Simulation summary

When the (100) surface of Y2Zn2Al (space group P4/mbm) (13.8 Å film) is calculated with HSE12 (remark: doubtful: it includes the strain energy of another functional's geometry), the surface energy σ is 1.2 J/m2.
When the (100) surface of ZrCuSi2 (space group P4/nmm) (5.5 Å film) is calculated with GGA-PBEsol, the surface energy σ is 2.1 J/m2.
When the (100) surface of Ni5Zn2As (space group I4/mmm) (9.0 Å film) is calculated with rMS-RPBEl (remark: doubtful: it includes the strain energy of another functional's geometry), the surface energy σ is 1.7 J/m2.
When Ca$_6$AgGa$_5$(010) (space group #65) (15.3 Å film) is calculated with HSE (remark: doubtful: it includes the strain energy of another functional's geometry), the surface energy σ is 0.7 J/m2.
We ran GGA-PBEsol on LaZr$_2$Sn(001) (space group #63) (4.4 Å film) and found that its surface energy σ is 1.3 J/m2.
When Ti$_5$Ru$_4$Rh(110) (space group #123) (6.5 Å film) is calculated with optB88-vdW (remark: doubtful: it includes the strain energy of another functional's geometry), the surface energy σ is 2.6 J/m2.
We ran r²SCAN on CaPdBi(110) (space group #216) (11.8 Å film) and found that its surface energy σ is 0.7 J/m2.
We ran HSE on Cu$_2$Si(10$\bar{1}$0) (space group #189) (21.9 Å film) (remark: doubtful: it includes the strain energy of another functional's geometry) and found that its surface energy σ is 1.1 J/m2.
When Ta$_5$Mo(110) (space group #123) (6.9 Å film) is calculated with r²SCAN, the surface energy σ is 2.7 J/m2.
We ran vdW-DF-C09 on the (100) surface of Mg3Ag3Zn2 (space group Immm) (8.3 Å film) (remark: doubtful: it includes the strain energy of another functional's geometry) and found that its surface energy σ is 1.4 J/m2.
We ran r2SCAN+SOC on Mg$_4$RhPd$_2$Au(11$\bar{2}$0) (space group #166) (11.1 Å film) (remark: doubtful: it includes the strain energy of another functional's geometry) and found that its surface energy σ is 1.2 J/m2.
When Mg$_6$PtGa$_2$(10$\bar{1}$0) (space group #189) (13.4 Å film) is calculated with BEEF-vdW (remark: doubtful: it includes the strain energy of another functional's geometry), the surface energy σ is 0.8 J/m2.
When RhAl$_8$(100) (space group #139) (8.4 Å film) is calculated with HSE (remark: doubtful: it includes the strain energy of another functional's geometry), the surface energy σ is 1.1 J/m2.
We ran GGA-PBEsol on BaAg$_2$GaGe(100) (space group #129) (9.1 Å film) and found that its surface energy σ is 0.9 J/m2.
We ran r²SCAN on the (101) surface of η-Mn3N2 (space group I4/mmm) (10.9 Å film) (remark: not the ground state) and found that its surface energy σ is 1.8 J/m2.
When Hf$_2$Ni$_4$ZnAl(11$\bar{2}$0) (space group #164) (10.1 Å film) is calculated with r2SCAN+rVV10 (remark: doubtful: it includes the strain energy of another functional's geometry), the surface energy σ is 2.4 J/m2.
When MnCu$_2$Ga(110) (space group #225) (6.2 Å film) is calculated with BEEF-vdW (remark: doubtful: it includes the strain energy of another functional's geometry), the surface energy σ is 1.2 J/m2.
When the (100) surface of LaRu2Ge2 (space group I4/mmm) (4.3 Å film) is calculated with LDA (remark: doubtful: it includes the strain energy of another functional's geometry), the surface energy σ is 1.9 J/m2.
We ran LDA on WNi$_2$(10$\bar{1}$0) (space group #191) (14.0 Å film) (remark: doubtful: it includes the strain energy of another functional's geometry) and found that its surface energy σ is 3.2 J/m2.
When the (110) surface of MnFe4Al3 (space group P4/mmm) (7.9 Å film) is calculated with GGA-PBEsol, the surface energy σ is 2.5 J/m2.
We ran rVV10 on MnAlSi(110) (space group #107) (6.4 Å film) and found that its surface energy σ is 1.9 J/m2.
We ran LDA on the (100) surface of InAl4N5 (space group I-4) (14.2 Å film) (remark: doubtful: it includes the strain energy of another functional's geometry) and found that its surface energy σ is 3.7 J/m2.
We ran PET-OMat-S (machine-learned potential) on Nb$_3$MoRu(001) (space group #63) (9.0 Å film) and found that its surface energy σ is 2.4 J/m2.
We ran HSE on NiAgCu$_2$Al$_6$(11$\bar{2}$0) (space group #156) (4.1 Å film) (remark: doubtful: it includes the strain energy of another functional's geometry) and found that its surface energy σ is 1.1 J/m2.
When CsAgTeCl$_6$(11$\bar{2}$0) (space group #149) (6.9 Å film) is calculated with LDA (remark: doubtful: it includes the strain energy of another functional's geometry), the surface energy σ is 0.2 J/m2.
When Co$_2$Se$_3$(0001) (space group #167) (7.7 Å film) is calculated with MS-PBEl (remark: doubtful: it includes the strain energy of another functional's geometry), the surface energy σ is 0.2 J/m2.
We ran LDA on the (100) surface of ScCuSSe (space group C2/m) (12.4 Å film) (remark: doubtful: it includes the strain energy of another functional's geometry) and found that its surface energy σ is 0.5 J/m2.
When Sc$_4$PdIn$_3$(110) (space group #123) (11.6 Å film) is calculated with r²SCAN, the surface energy σ is 1.1 J/m2.
When the (110) surface of TiNb (space group P4/nmm) (9.2 Å film) is calculated with GGA-PBEsol, the surface energy σ is 2.1 J/m2.
When Cs$_5$AgBr$_4$(110) (space group #139) (3.6 Å film) is calculated with r²SCAN, the surface energy σ is 0.1 J/m2.
When the (100) surface of SrCu2AsSb (space group P4/nmm) (6.6 Å film) is calculated with HSE (remark: doubtful: it includes the strain energy of another functional's geometry), the surface energy σ is 0.7 J/m2.
When the (010) surface of Pb3Zn2S2Te3 (space group Cm) (6.1 Å film) is calculated with HSE, the surface energy σ is 0.3 J/m2.